Simulation summary

Formula	Space group	System	Method	Remark	Result
sodium in place of an tantalum atom in amorphous Ta50Si20N30	-	mean value over the sites sampled	DFT (r2SCAN)	a learned potential made the glass	electrons lost by Na according to Bader charge analysis 0.79 e; Bader atomic volume of Na 7.0 Å^3; Na magnetic moment 0.0 μB; distance between Na and the closest atom 2.27 Å
single Na atom on freestanding 1H-WSe2 monolayer with one Se vacancy in the top Se layer	-	adsorbed from below	r2SCAN+rVV10	-	electrons lost by Na according to Bader charge analysis 0.90 e; Na magnetic moment (Hirshfeld) 0.00 μB; total magnetic moment 1 μB; d_min(Na–Se) 2.85 Å
an extra Na atom in amorphous Ta3N5	-	charge +1, mean over cells	DFT (r2SCAN)	a learned potential made the glass	Bader charge of Na at the start of migration 0.88 e; total magnetic moment in the initial state of migration 0 μB; first-neighbor distance of Na at the starting point of the migration path 2.37 Å; lattice strain energy of the amorphous network before the migration jump 0.28 eV
sodium in place of an tantalum atom in amorphous Ta4N5	-	mean value over the sites sampled	DFT (r2SCAN)	a learned potential made the glass	electrons lost by Na according to Bader charge analysis 0.82 e; Bader atomic volume of Na 7.1 Å^3; Na magnetic moment 0.0 μB; distance between Na and the closest atom 2.19 Å
single Na atom on freestanding 1H-TaS2 monolayer with one S vacancy in the top S layer	-	deposited from above, final relaxed position	rev-vdW-DF2	-	electrons lost by Na according to Bader charge analysis 0.89 e; Na magnetic moment (Hirshfeld) 0.00 μB; total magnetic moment 0 μB; d_min(Na–S) 2.79 Å
tetragonal tungsten disilicide (WSi2)	I4/mmm, #139	vacancy-assisted sodium migration, substitutional on the Si site, paired with V_Si	DFT (r2SCAN)	-	q_Bader(Na) at the transition state 0.72 e; Na magnetic moment at the saddle point 0.0 μB; saddle-point relaxation volume 6.2 Å^3; minimum Na-Si distance at the transition state 2.58 Å; minimum Na-W distance at the transition state 2.70 Å
one Na atom on free-standing monolayer 1H-MoS2 with one S vacancy in the upper face	-	where it lands from below	r2SCAN+rVV10	-	electrons lost by Na according to Bader charge analysis 0.91 e; Na magnetic moment (Hirshfeld) 0.00 μB; total magnetic moment 1 μB; d_min(Na–S) 2.73 Å
excess Na atom in non-crystalline Nb2O5	-	q = +1, cell-to-cell mean	DFT (r2SCAN)	a learned potential made the glass	Bader charge of Na at the start of migration 0.91 e; total magnetic moment in the initial state of migration 0 μB; first-neighbor distance of Na at the starting point of the migration path 2.26 Å; lattice strain energy of the amorphous network before the migration jump 0.34 eV